Relaxed structures from a DFT study of Co(CH2CHCH2)(CO)3 adsorbed on Si-terminated CoSi2(111) precovered with 6.1 Co per nm²

They can include metastable forms and reference structures, such as a clean host or a free molecule. Learned potentials proposed many of the starting structures, and made any amorphous part.

A slab (C6Co58H5O3Si96), relaxed in rev-vdW-DF2 with the first 72 atoms held:
168
Lattice="13.1029 0 0 -6.5515 11.3475 0 0 0 30" pbc="T T F"
Si 4.368 0 6
Si 10.919 0 6
Si 1.092 1.891 6
Si 7.643 1.891 6
Si -2.184 3.783 6
Si 4.368 3.783 6
Si 1.092 5.674 6
Si 7.643 5.674 6
Si -2.184 7.565 6
Si 4.368 7.565 6
Si -5.46 9.456 6
Si 1.092 9.456 6
Co 2.184 0 6.772
Co 8.735 0 6.772
Co -1.092 1.891 6.772
Co 5.46 1.891 6.772
Co 2.184 3.783 6.772
Co 8.735 3.783 6.772
Co -1.092 5.674 6.772
Co 5.459 5.674 6.772
Co -4.368 7.565 6.772
Co 2.184 7.565 6.772
Co -1.092 9.456 6.772
Co 5.459 9.456 6.772
Si 0 0 7.544
Si 6.551 0 7.544
Si 3.276 1.891 7.544
Si 9.827 1.891 7.544
Si 0 3.783 7.544
Si 6.551 3.783 7.544
Si -3.276 5.674 7.544
Si 3.276 5.674 7.544
Si 0 7.565 7.544
Si 6.551 7.565 7.544
Si -3.276 9.456 7.544
Si 3.276 9.456 7.544
Si 2.184 0 9.088
Si 8.735 0 9.088
Si -1.092 1.891 9.088
Si 5.46 1.891 9.088
Si 2.184 3.783 9.088
Si 8.735 3.783 9.088
Si -1.092 5.674 9.088
Si 5.459 5.674 9.088
Si -4.368 7.565 9.088
Si 2.184 7.565 9.088
Si -1.092 9.456 9.088
Si 5.459 9.456 9.088
Co 0 0 9.861
Co 6.551 0 9.861
Co 3.276 1.891 9.861
Co 9.827 1.891 9.861
Co 0 3.783 9.861
Co 6.551 3.783 9.861
Co -3.276 5.674 9.861
Co 3.276 5.674 9.861
Co 0 7.565 9.861
Co 6.551 7.565 9.861
Co -3.276 9.456 9.861
Co 3.276 9.456 9.861
Si 4.368 0 10.633
Si 10.919 0 10.633
Si 1.092 1.891 10.633
Si 7.643 1.891 10.633
Si -2.184 3.783 10.633
Si 4.368 3.783 10.633
Si 1.092 5.674 10.633
Si 7.643 5.674 10.633
Si -2.184 7.565 10.633
Si 4.368 7.565 10.633
Si -5.46 9.456 10.633
Si 1.092 9.456 10.633
Si 3.263 1.868 12.179
Si 9.826 1.888 12.18
Si -0.021 3.769 12.18
Si 6.541 3.772 12.167
Si 3.266 5.668 12.18
Si 9.826 5.653 12.18
Si 6.538 7.549 12.179
Si -0.015 7.553 12.169
Si -3.276 9.446 12.181
Si 3.281 9.439 12.177
Si -0.017 11.338 12.181
Si 6.552 11.321 12.173
Co 1.072 1.868 12.941
Co 7.631 1.895 12.942
Co 4.363 3.763 12.932
Co 1.07 5.676 12.944
Co 7.634 5.654 12.934
Co 1.091 9.438 12.926
Co 4.382 11.341 12.94
Co 10.914 3.774 12.984
Co -2.184 7.551 12.952
Co 4.362 7.557 12.969
Co 7.641 9.438 12.952
Co -2.194 11.341 12.971
Si 2.172 3.775 13.713
Si 5.448 5.67 13.742
Si 8.736 7.547 13.743
Si -1.099 9.458 13.739
Si 2.185 11.346 13.709
Si 5.447 1.873 13.762
Si 11.996 1.902 13.777
Si 8.743 3.782 13.771
Si -1.115 5.661 13.785
Si 2.196 7.557 13.758
Si 5.457 9.436 13.764
Si -4.365 11.334 13.764
Si 1.088 1.901 15.174
Si 7.648 1.868 15.174
Si 4.324 3.766 15.165
Si 1.079 5.643 15.175
Si 7.647 5.671 15.173
Si -2.198 7.55 15.213
Si 7.654 9.423 15.207
Si 1.11 9.473 15.152
Si 4.346 11.337 15.171
Si 10.899 3.783 15.311
Si 4.373 7.548 15.28
Si -2.193 11.34 15.284
Co 2.158 3.77 16.011
Co 2.189 11.341 16.007
Co 5.442 1.874 16.11
Co 11.999 1.889 16.121
Co 8.714 3.79 16.115
Co 5.45 5.63 16.064
Co -1.133 5.683 16.142
Co 8.74 7.527 16.055
Co 2.195 7.557 16.096
Co -1.074 9.435 16.053
Co 5.476 9.45 16.105
Co -4.399 11.325 16.105
Si 3.301 5.707 16.846
Si 6.493 7.533 16.815
Si -3.248 9.485 16.784
Si -0.055 11.327 16.838
Si 3.279 1.814 16.864
Si 9.841 1.933 16.866
Si -0.068 3.788 16.883
Si -3.278 5.681 16.946
Si 3.322 9.399 16.86
Si 0.004 7.558 17.079
Si 6.511 3.736 17.175
Si 6.562 11.312 17.183
Co 7.654 1.834 17.392
Co 1.089 1.915 17.398
Co 4.286 3.753 17.39
Co 1.113 5.645 17.391
Co 1.137 9.481 17.369
Co 4.335 11.345 17.393
Co 7.563 5.654 17.497
Co 7.696 9.335 17.512
Co -2.182 7.681 17.585
C 8.259 8.301 19.015
Co 9.118 6.585 19.118
C 7.195 5.957 19.261
C -1.889 8.667 19.357
H -0.84 8.978 19.386
C 9.699 4.97 19.527
H -2.564 9.508 19.565
O -5.235 9.241 19.665
O 10.078 3.945 19.905
H -1.399 6.684 20.062
C -2.198 7.436 20.052
O 6.453 5.914 20.171
C -3.298 7.221 20.934
H -3.878 8.074 21.289
H -3.227 6.396 21.644

A slab (C6Co58H5O3Si96), relaxed in rev-vdW-DF2 with the first 72 atoms held:
168
Lattice="13.1029 0 0 -6.5515 11.3475 0 0 0 30" pbc="T T F"
Si 4.368 0 6
Si 10.919 0 6
Si 1.092 1.891 6
Si 7.643 1.891 6
Si -2.184 3.783 6
Si 4.368 3.783 6
Si 1.092 5.674 6
Si 7.643 5.674 6
Si -2.184 7.565 6
Si 4.368 7.565 6
Si -5.46 9.456 6
Si 1.092 9.456 6
Co 2.184 0 6.772
Co 8.735 0 6.772
Co -1.092 1.891 6.772
Co 5.46 1.891 6.772
Co 2.184 3.783 6.772
Co 8.735 3.783 6.772
Co -1.092 5.674 6.772
Co 5.459 5.674 6.772
Co -4.368 7.565 6.772
Co 2.184 7.565 6.772
Co -1.092 9.456 6.772
Co 5.459 9.456 6.772
Si 0 0 7.544
Si 6.551 0 7.544
Si 3.276 1.891 7.544
Si 9.827 1.891 7.544
Si 0 3.783 7.544
Si 6.551 3.783 7.544
Si -3.276 5.674 7.544
Si 3.276 5.674 7.544
Si 0 7.565 7.544
Si 6.551 7.565 7.544
Si -3.276 9.456 7.544
Si 3.276 9.456 7.544
Si 2.184 0 9.088
Si 8.735 0 9.088
Si -1.092 1.891 9.088
Si 5.46 1.891 9.088
Si 2.184 3.783 9.088
Si 8.735 3.783 9.088
Si -1.092 5.674 9.088
Si 5.459 5.674 9.088
Si -4.368 7.565 9.088
Si 2.184 7.565 9.088
Si -1.092 9.456 9.088
Si 5.459 9.456 9.088
Co 0 0 9.861
Co 6.551 0 9.861
Co 3.276 1.891 9.861
Co 9.827 1.891 9.861
Co 0 3.783 9.861
Co 6.551 3.783 9.861
Co -3.276 5.674 9.861
Co 3.276 5.674 9.861
Co 0 7.565 9.861
Co 6.551 7.565 9.861
Co -3.276 9.456 9.861
Co 3.276 9.456 9.861
Si 4.368 0 10.633
Si 10.919 0 10.633
Si 1.092 1.891 10.633
Si 7.643 1.891 10.633
Si -2.184 3.783 10.633
Si 4.368 3.783 10.633
Si 1.092 5.674 10.633
Si 7.643 5.674 10.633
Si -2.184 7.565 10.633
Si 4.368 7.565 10.633
Si -5.46 9.456 10.633
Si 1.092 9.456 10.633
Si 3.272 1.871 12.18
Si 9.82 1.878 12.177
Si -0.016 3.76 12.18
Si 6.545 3.77 12.167
Si 3.279 5.67 12.181
Si 9.819 5.653 12.181
Si -0.009 7.545 12.173
Si 6.534 7.554 12.181
Si 3.27 9.434 12.18
Si -3.284 9.457 12.18
Si -0.02 11.333 12.18
Si 6.541 11.333 12.168
Co 1.085 1.858 12.947
Co 7.63 1.889 12.942
Co 4.379 3.772 12.938
Co 1.09 5.665 12.938
Co 7.627 5.654 12.945
Co -2.187 7.562 12.936
Co 1.077 9.434 12.936
Co 7.631 9.457 12.945
Co 4.369 11.33 12.936
Co 10.903 3.763 12.964
Co 4.363 7.559 12.98
Co -2.193 11.338 12.981
Si 2.174 3.768 13.708
Si -1.1 5.656 13.724
Si 8.731 7.558 13.721
Si 2.181 11.338 13.714
Si 5.449 1.867 13.768
Si 12.005 1.888 13.754
Si 8.737 3.775 13.764
Si 5.446 5.682 13.772
Si 2.191 7.551 13.761
Si 5.45 9.438 13.772
Si -1.107 9.461 13.766
Si -4.359 11.34 13.781
Si 7.646 1.849 15.177
Si 1.105 1.89 15.201
Si 4.341 3.763 15.159
Si 1.107 5.664 15.206
Si 7.634 5.688 15.179
Si -2.217 7.565 15.184
Si 7.648 9.424 15.179
Si 1.099 9.467 15.159
Si 4.344 11.335 15.171
Si 10.894 3.768 15.268
Si 4.365 7.557 15.303
Si -2.198 11.333 15.302
Co 2.166 3.769 16.001
Co -1.096 5.696 16.025
Co 8.738 7.556 16.022
Co 2.184 11.329 16.016
Co 2.16 0.002 16.138
Co 5.464 1.868 16.111
Co 12.016 1.872 16.089
Co 8.719 3.765 16.111
Co 5.449 5.67 16.119
Co 2.174 7.532 16.104
Co -1.109 9.435 16.106
Co 5.461 9.453 16.119
Si -0.064 3.783 16.688
Si 9.855 5.621 16.819
Si 3.288 1.846 16.851
Si 9.856 1.924 16.851
Si 3.246 5.676 16.865
Si 6.503 7.556 16.855
Si 3.295 9.393 16.87
Si -3.249 9.48 16.887
Si -0.055 11.328 16.863
Si 0.023 7.513 17.044
Si 0.002 0.011 17.216
Si 6.571 3.768 17.2
Co 7.67 1.835 17.408
Co 4.357 3.773 17.356
Co 7.675 5.703 17.404
Co 7.662 9.42 17.404
Co 1.093 9.463 17.367
Co 4.328 11.338 17.398
Co 1.116 1.941 17.524
Co -2.222 7.536 17.476
Co 1.07 5.509 17.605
C 1.118 4.325 19.008
O 1.213 3.107 19.161
H 2.842 7.395 19.255
O -1.666 6.984 19.564
C -0.605 6.504 19.732
H 3.629 5.153 20.01
Co 0.926 5.81 20.176
C 2.562 7.024 20.244
H 1.133 8.612 20.577
C 2.978 5.739 20.665
C 1.567 7.694 20.98
C 0.479 4.877 21.611
H 3.05 5.504 21.728
H 1.482 7.561 22.059
O 0.155 4.235 22.512

A slab (C6Co58H5O3Si96), relaxed in rev-vdW-DF2 with the first 72 atoms held:
168
Lattice="13.1029 0 0 -6.5515 11.3475 0 0 0 30" pbc="T T F"
Si 4.368 0 6
Si 10.919 0 6
Si 1.092 1.891 6
Si 7.643 1.891 6
Si -2.184 3.783 6
Si 4.368 3.783 6
Si 1.092 5.674 6
Si 7.643 5.674 6
Si -2.184 7.565 6
Si 4.368 7.565 6
Si -5.46 9.456 6
Si 1.092 9.456 6
Co 2.184 0 6.772
Co 8.735 0 6.772
Co -1.092 1.891 6.772
Co 5.46 1.891 6.772
Co 2.184 3.783 6.772
Co 8.735 3.783 6.772
Co -1.092 5.674 6.772
Co 5.459 5.674 6.772
Co -4.368 7.565 6.772
Co 2.184 7.565 6.772
Co -1.092 9.456 6.772
Co 5.459 9.456 6.772
Si 0 0 7.544
Si 6.551 0 7.544
Si 3.276 1.891 7.544
Si 9.827 1.891 7.544
Si 0 3.783 7.544
Si 6.551 3.783 7.544
Si -3.276 5.674 7.544
Si 3.276 5.674 7.544
Si 0 7.565 7.544
Si 6.551 7.565 7.544
Si -3.276 9.456 7.544
Si 3.276 9.456 7.544
Si 2.184 0 9.088
Si 8.735 0 9.088
Si -1.092 1.891 9.088
Si 5.46 1.891 9.088
Si 2.184 3.783 9.088
Si 8.735 3.783 9.088
Si -1.092 5.674 9.088
Si 5.459 5.674 9.088
Si -4.368 7.565 9.088
Si 2.184 7.565 9.088
Si -1.092 9.456 9.088
Si 5.459 9.456 9.088
Co 0 0 9.861
Co 6.551 0 9.861
Co 3.276 1.891 9.861
Co 9.827 1.891 9.861
Co 0 3.783 9.861
Co 6.551 3.783 9.861
Co -3.276 5.674 9.861
Co 3.276 5.674 9.861
Co 0 7.565 9.861
Co 6.551 7.565 9.861
Co -3.276 9.456 9.861
Co 3.276 9.456 9.861
Si 4.368 0 10.633
Si 10.919 0 10.633
Si 1.092 1.891 10.633
Si 7.643 1.891 10.633
Si -2.184 3.783 10.633
Si 4.368 3.783 10.633
Si 1.092 5.674 10.633
Si 7.643 5.674 10.633
Si -2.184 7.565 10.633
Si 4.368 7.565 10.633
Si -5.46 9.456 10.633
Si 1.092 9.456 10.633
Si 3.26 1.861 12.178
Si 9.824 1.885 12.181
Si -0.016 3.765 12.18
Si 6.542 3.766 12.17
Si 3.264 5.667 12.178
Si 9.836 5.655 12.18
Si -0.007 7.55 12.171
Si 6.539 7.558 12.181
Si -3.279 9.446 12.181
Si 3.269 9.442 12.178
Si -0.018 11.329 12.184
Si 6.541 11.335 12.171
Co 7.634 1.881 12.937
Co 4.353 3.762 12.927
Co 1.073 5.666 12.948
Co 7.646 5.658 12.921
Co -2.176 7.556 12.948
Co 1.082 9.433 12.946
Co 7.637 9.462 12.944
Co 4.368 11.338 12.945
Co 1.071 1.869 12.954
Co 10.918 3.77 12.975
Co 4.356 7.564 12.962
Co -2.196 11.329 12.97
Si 5.449 1.873 13.738
Si 2.179 3.768 13.735
Si 8.738 3.769 13.745
Si 5.451 5.667 13.7
Si 8.73 7.555 13.723
Si 2.175 11.345 13.729
Si 11.995 1.897 13.782
Si -1.11 5.654 13.777
Si 2.194 7.549 13.765
Si 5.451 9.438 13.762
Si -1.106 9.462 13.772
Si -4.358 11.346 13.777
Si 1.089 1.899 15.192
Si 7.646 1.857 15.21
Si 4.334 3.762 15.182
Si 1.091 5.63 15.179
Si 7.648 5.669 15.169
Si -2.218 7.554 15.188
Si -5.447 9.442 15.176
Si 1.101 9.447 15.169
Si 4.337 11.333 15.175
Si 10.914 3.767 15.297
Si 4.352 7.559 15.277
Si -2.201 11.331 15.291
Co 8.712 0.012 16.046
Co 2.203 3.764 16.05
Co 5.453 5.652 15.981
Co 8.705 7.528 16.032
Co 2.187 0.004 16.129
Co 5.459 1.875 16.053
Co 11.99 1.883 16.128
Co 8.712 3.759 16.071
Co -1.118 5.658 16.12
Co 2.19 7.528 16.107
Co -1.11 9.435 16.113
Co 5.45 9.438 16.096
Si 6.521 0.008 16.798
Si 6.567 3.747 16.821
Si 6.506 7.538 16.792
Si 3.326 1.871 16.926
Si 9.803 1.922 16.901
Si -0.049 3.772 16.868
Si 9.799 5.616 16.877
Si 3.32 5.661 16.859
Si 3.288 9.402 16.859
Si -3.27 9.48 16.858
Si -0.039 7.541 17.186
Si 6.555 11.338 17.178
Co 1.11 1.912 17.412
Co 1.105 5.643 17.391
Co -2.258 7.544 17.418
Co 1.089 9.443 17.363
Co 7.642 9.41 17.392
Co 4.342 11.333 17.383
Co 7.56 5.682 17.549
Co 4.426 3.794 17.567
Co 7.635 1.845 17.679
Co 6.617 3.883 19.074
C 6.801 5.999 19.143
H 2.256 11.313 19.25
C 4.242 4.142 19.278
H 6.391 0.17 19.364
C 8.386 0.958 19.431
C 6.988 1.075 19.534
C 8.242 3.962 19.667
H 9.05 1.644 19.957
C 6.281 2.204 20.145
O 9.305 4.048 20.122
O 6.371 6.548 20.087
H 5.201 2.032 20.196
O 3.923 4.407 20.368
H 6.678 2.498 21.131
